{"formula": "La3Ru8B6", "sg": "Fmmm", "case": "(011) surface", "xc": "DFT-r2SCAN", "work function [eV]": 3.51}
{"formula": "β-FeP4", "sg": "C2/c", "case": "interstitial Ag", "xc": "r2SCAN, against HSE06's band edges", "defect's donor level, below the conduction-band bottom [eV]": 0.44, "defect's acceptor level, above the valence-band top [eV]": 1.29, "defect's deepest level, from the nearer band edge [eV]": 0.44}
{"formula": "(211)-oriented chalcopyrite InAuSe2 surface", "xc": "DFT-r2SCAN", "remark": "perhaps lowered by a distortion", "surface energy [J/m²]": 0.20}
{"formula": "InSbS3", "sg": "Pnma", "xc": "HSE06+D3", "volume [Å³ per atom]": 22.5}
{"formula": "Zn2SnGeP4", "sg": "I-4", "xc": "derived from a search for surface states (r2SCAN)", "remark": "may differ on a face or cut of like energy", "share of the crystal's semilocal gap that the face keeps [%]": 53}
{"formula": "Ca16Al24Cr3TeO64", "sg": "I-4", "xc": "DFT-r2SCAN", "density [g/cm³]": 2.69, "energy above competing phases [meV/atom]": 37, "cohesive energy [eV/atom]": 6.00}
{"formula": "(101)-oriented RuFe surface", "sg": "Pm-3m", "xc": "DFT-r2SCAN", "surface energy [J/m²]": 2.60}
{"formula": "TcCd15Hg8Se16S8", "sg": "P1", "xc": "r2SCAN+rVV10", "formation energy [eV per atom]": -0.51}
{"formula": "(061)-oriented Zr6Hf3O surface", "sg": "Cmc2_1", "xc": "the study of adsorption in HSE06 (starting from r2SCAN's structures)", "remark": "on one of two sides that nearly tie", "adsorption energy of H by HSE06 [eV]": -1.38}
{"formula": "CuSrBaSi", "sg": "R3m", "xc": "DFT-r2SCAN", "volume [Å³ per atom]": 34.1}
{"formula": "ZrTi2N", "sg": "Cmmm", "case": "(100) surface", "xc": "DFT-r2SCAN", "remark": "on (100), next to Ti and Zr", "energy of H2O's fragments side by side in r2SCAN [eV]": -3.90}
{"formula": "NdCaTe2", "sg": "P4/nmm", "xc": "DFT-r2SCAN", "shear modulus [GPa]": 28, "Young's modulus [GPa]": 72}
{"formula": "(201)-oriented AuRh2La2 surface", "sg": "P4/mbm", "case": "slab: large", "xc": "DFT-r2SCAN", "adsorption energy of O by r2SCAN [eV]": -1.585, "adsorption energy of OOH by r2SCAN [eV]": 1.57, "adsorption energy of O less that of OOH by r2SCAN [eV]": -3.16}
{"formula": "(100)-oriented inverse trirutile Mn2TeO6 surface", "sg": "P4_2/mnm", "xc": "r2SCAN+U", "surface energy [J/m²]": 0.93}
{"formula": "ZnTc2Ti3", "sg": "P4/mmm", "xc": "DFT-r2SCAN", "formation energy [eV per atom]": -0.49}
{"formula": "AgMgGaTe3", "sg": "Cm", "xc": "r2SCAN+rVV10", "bulk modulus [GPa]": 44}